DFT results

[r2SCAN meta-GGA] Hf3Mn2 (I4/mmm): crystal density = 11.26 g/cm3, energy relative to competing phases = 112 meV/atom, cohesive energy of the solid = 5.11 eV per atom, density of states at the Fermi energy = 1.02 per eV per atom
[DFT (PBEsol)] Ho5Tl3 (P63/mcm) (remark: 4f moments left out): magnetization M = 0.0 μB per atom